HSE06 predicts that S on O's site in monoclinic ZrO2 (space group P21/c) (on the O site with 3 Zr neighbours at a mean 2.09 Å, net spin 0 μB at charge +6 and 1 μB at charge +5, in a metastable form at charge +5) (remark: it has rearranged away from the named sites; one charge is never the lowest (negative U); an unsure charge correction) has a (+6/+5) level relative to the valence band maximum of 4.06 eV and a (+6/+5) level's depth below the conduction band minimum of 1.23 eV. r²SCAN+rVV10 gives TaF5 adsorbed on OH-terminated amorphous HfO2 (6.7 OH nm⁻²) (0.84 intact molecules per nm²) (remark: one small patch, and a learned potential made the glass) a total Bader charge summed over the adsorbate atoms, net of nuclear charge of -0.25 e and an adsorbate-induced shift of the vacuum level of 0.92 eV. rev-vdW-DF2 predicts that the surface reaction CH3CH2CHC_ads → CH3CHCHC_ads + H_ads on single-crystal Mo(110) has a transition-state C–H bond length for the bond being broken of 1.54 Å, a magnitude of the imaginary frequency at the transition state in the rigid-slab approximation of 893 cm-1, a q_Bader(ads) at the TS of -1.21 e and a ΔZPE‡ (forward) of -0.13 eV. ωB97X-D3(BJ) gives the saddle point for the gas-phase NbF5 + N2H4 → Nb(NH2NH)F4 + HF protonolysis reaction (S = 0 pathway) a breaking niobium–fluorine bond distance of 2.46 Å, a bond order (Mayer) of the Nb–F bond undergoing cleavage of 0.28, a breaking hydrogen–nitrogen bond distance of 1.47 Å, a bond order (Mayer) of the H–N bond undergoing cleavage of 0.22, a forming Nb–N bond length of 2.12 Å and a Mayer bond order of the incipient Nb···N bond of 1.18.